{"compound": "SiGe", "space_group": "P3m1", "method": "MACE-MPA-0 (machine-learned potential)", "shear modulus (Hill average) [GPa]": 46.01, "Young's modulus (Hill average) [GPa]": 115.1, "elastic constant C11 [GPa]": 141.8, "elastic constant C12 [GPa]": 52.21, "elastic constant C13 [GPa]": 35.31, "elastic constant C33 [GPa]": 164.7}
{"compound": "Co₃Ni₃Cd₂N₂", "space_group": "#115", "method": "PET-OMat-S (machine-learned potential)", "shear modulus (Hill average) [GPa]": 75.34, "Young's modulus (Hill average) [GPa]": 198.5, "energy relative to the Pmmm order [meV/atom]": 2.657}
{"compound": "ZrTiSi₂", "space_group": "#47", "method": "PET-OMat-S (machine-learned potential)", "shear modulus (Hill average) [GPa]": 34.13, "Young's modulus (Hill average) [GPa]": 93.15, "Poisson's ratio (Hill average)": 0.365, "longitudinal speed of sound in a polycrystal [km/s]": 5.707, "transverse speed of sound in a polycrystal [km/s]": 2.634, "elastic Debye temperature [K]": 347.2}
{"compound": "In₂PAs", "space_group": "#156", "method": "PBEsol", "shear modulus (Hill average) [GPa]": 28.22, "Young's modulus (Hill average) [GPa]": 73.08, "elastic constant C11 [GPa]": 101.5, "elastic constant C12 [GPa]": 44.67, "elastic constant C13 [GPa]": 31.82, "elastic constant C33 [GPa]": 115.4}
{"compound": "SnSrHf2O6", "space_group": "P4/mmm", "system": "at 3 GPa", "method": "PET-OMat-S (machine-learned potential)", "shear modulus (Hill average) [GPa]": 94.27, "Young's modulus (Hill average) [GPa]": 240.2, "elastic constant C11 [GPa]": 356.1, "elastic constant C12 [GPa]": 89.27, "elastic constant C13 [GPa]": 86.01, "elastic constant C33 [GPa]": 360.6}
{"compound": "LiCaP", "space_group": "#189", "method": "PET-OMat-S (machine-learned potential)", "shear modulus (Hill average) [GPa]": 38.37, "Young's modulus (Hill average) [GPa]": 91.43, "elastic constant C11 [GPa]": 88.63, "elastic constant C12 [GPa]": 25.96, "elastic constant C13 [GPa]": 25.77, "elastic constant C33 [GPa]": 114.9}
{"compound": "Ca₂Cd₂AlAs", "space_group": "#174", "method": "PET-OMat-S (machine-learned potential)", "shear modulus (Hill average) [GPa]": 24.75, "Young's modulus (Hill average) [GPa]": 62.71, "elastic constant C11 [GPa]": 72.63, "elastic constant C12 [GPa]": 28.09, "elastic constant C13 [GPa]": 33.53, "elastic constant C33 [GPa]": 67.82}
{"compound": "lonsdaleite (C)", "space_group": "#194", "method": "PBE", "shear modulus (Hill average) [GPa]": 528.9, "Young's modulus (Hill average) [GPa]": 1125, "elastic constant C11 [GPa]": 1185, "elastic constant C12 [GPa]": 90.22, "elastic constant C13 [GPa]": 7.59, "lab value": "C (diamond, Fd-3m): shear modulus 535 GPa, Young's modulus 1000 GPa (298 K)"}
{"compound": "RuNbO₄", "space_group": "#65", "method": "PET-OMat-S (machine-learned potential)", "shear modulus (Hill average) [GPa]": 78.13, "Young's modulus (Hill average) [GPa]": 209.1, "Poisson's ratio (Hill average)": 0.338, "longitudinal speed of sound in a polycrystal [km/s]": 7.187, "transverse speed of sound in a polycrystal [km/s]": 3.555, "elastic Debye temperature [K]": 525.6}
{"compound": "AlYO₃", "space_group": "#156", "method": "SevenNet-l3i5 (machine-learned potential)", "shear modulus (Hill average) [GPa]": 40.51, "Young's modulus (Hill average) [GPa]": 104.7, "elastic constant C11 [GPa]": 248.1, "elastic constant C12 [GPa]": 114.1, "elastic constant C13 [GPa]": 49.58, "elastic constant C33 [GPa]": 59.19}
{"compound": "NiAs₂O₆", "space_group": "#162", "method": "PET-OMat-S (machine-learned potential)", "shear modulus (Hill average) [GPa]": 77.13, "Young's modulus (Hill average) [GPa]": 196.4, "elastic constant C11 [GPa]": 341.9, "elastic constant C12 [GPa]": 139.2, "elastic constant C13 [GPa]": 59.61, "elastic constant C33 [GPa]": 187.0}
{"compound": "MgCdHgTe3", "space_group": "P3m1", "method": "PBEsol", "shear modulus (Hill average) [GPa]": 13.06, "Young's modulus (Hill average) [GPa]": 35.31, "elastic constant C11 [GPa]": 62.23, "elastic constant C12 [GPa]": 32.12, "elastic constant C13 [GPa]": 26.95}
{"compound": "Ni₂ZrTiO₆", "space_group": "#146", "method": "rigid-ion Morse (force field)", "shear modulus (Hill average) [GPa]": 73.88, "Young's modulus (Hill average) [GPa]": 192.7, "elastic constant C11 [GPa]": 316.6, "elastic constant C12 [GPa]": 131.7, "elastic constant C13 [GPa]": 89.21, "elastic constant C33 [GPa]": 242.8}
{"compound": "CdO", "space_group": "#225", "method": "PBE+U", "shear modulus (Hill average) [GPa]": 57.38, "Young's modulus (Hill average) [GPa]": 151.4, "elastic constant C11 [GPa]": 212.5, "elastic constant C12 [GPa]": 100.9, "elastic constant C13 [GPa]": 104.3, "elastic constant C33 [GPa]": 215.4}
{"compound": "InAl₂P₃", "space_group": "#156", "method": "GFN1-xTB (tight binding)", "shear modulus (Hill average) [GPa]": 31.19, "Young's modulus (Hill average) [GPa]": 81.39, "elastic constant C11 [GPa]": 114.8, "elastic constant C12 [GPa]": 48.01, "elastic constant C13 [GPa]": 42.66, "elastic constant C33 [GPa]": 129.1}
{"compound": "TaNb₂P₃", "space_group": "#164", "method": "PET-OMAD-S (machine-learned potential)", "shear modulus (Hill average) [GPa]": 50.37, "Young's modulus (Hill average) [GPa]": 138.3, "elastic constant C11 [GPa]": 240.7, "elastic constant C12 [GPa]": 133.2, "elastic constant C13 [GPa]": 167.2, "elastic constant C33 [GPa]": 219.1}
{"compound": "Hf3Ge", "space_group": "Pm-3n", "method": "PET-OMat-S (machine-learned potential)", "shear modulus (Hill average) [GPa]": 44.16, "Young's modulus (Hill average) [GPa]": 116.4, "elastic constant C11 [GPa]": 195.6, "elastic constant C12 [GPa]": 62.06, "elastic constant C44 [GPa]": 33.29, "Poisson's ratio (Hill average)": 0.318}
{"compound": "vacancy-ordered double perovskite Cs₂SnBr₆", "space_group": "#225", "method": "PET-OMat-S+D3(BJ) (machine-learned potential)", "shear modulus (Hill average) [GPa]": 5.56, "Young's modulus (Hill average) [GPa]": 14.36, "elastic constant C11 [GPa]": 16.25, "elastic constant C12 [GPa]": 9.03, "elastic constant C44 [GPa]": 7.44, "Poisson's ratio (Hill average)": 0.291}
{"compound": "TaVC2", "space_group": "P-6m2", "method": "PET-OMat-S (machine-learned potential)", "shear modulus (Hill average) [GPa]": 75.89, "Young's modulus (Hill average) [GPa]": 205.3, "elastic constant C11 [GPa]": 313.5, "elastic constant C12 [GPa]": 265.6, "elastic constant C13 [GPa]": 87.64, "elastic constant C33 [GPa]": 583.0}
{"compound": "Cd₇MgSe₈", "space_group": "#156", "method": "PET-OMat-S (machine-learned potential)", "shear modulus (Hill average) [GPa]": 15.79, "Young's modulus (Hill average) [GPa]": 42.45, "elastic constant C11 [GPa]": 67.75, "elastic constant C12 [GPa]": 37.53, "elastic constant C13 [GPa]": 30.82, "elastic constant C33 [GPa]": 73.73}
{"compound": "TiNiGePb", "space_group": "#31", "method": "PET-OMat-S (machine-learned potential)", "shear modulus (Hill average) [GPa]": 29.08, "Young's modulus (Hill average) [GPa]": 75.91, "Poisson's ratio (Hill average)": 0.305, "longitudinal speed of sound in a polycrystal [km/s]": 3.476, "transverse speed of sound in a polycrystal [km/s]": 1.840, "elastic Debye temperature [K]": 230.8}
{"compound": "CaMgS2", "space_group": "Fd-3m", "method": "PET-MAD-S 1.6 (machine-learned potential)", "shear modulus (Hill average) [GPa]": 44.92, "Young's modulus (Hill average) [GPa]": 110.9, "highest zone-centre vibration of the computed cell [cm⁻¹]": 323.4, "energy relative to the R-3m order [meV/atom]": 0.452, "Poisson's ratio (Hill average)": 0.234, "longitudinal speed of sound in a polycrystal [km/s]": 7.011}
{"compound": "TiSiO₄", "space_group": "#65", "method": "PBE", "shear modulus (Hill average) [GPa]": 144.5, "Young's modulus (Hill average) [GPa]": 359.9}
{"compound": "wurtzite GaP", "space_group": "P63mc", "method": "revPBE+D3(BJ)", "shear modulus (Hill average) [GPa]": 49.37, "Young's modulus (Hill average) [GPa]": 124.9, "elastic constant C11 [GPa]": 161.0, "elastic constant C12 [GPa]": 60.08, "elastic constant C13 [GPa]": 41.25, "lab value": "GaP (F-43m): Young's modulus 140 GPa; GaP (zincblende, F-43m): shear modulus 58 GPa (isotropic polycrystal average)"}